1. MgLa3N in Pm-3m: r2SCAN bulk elastic modulus 58 GPa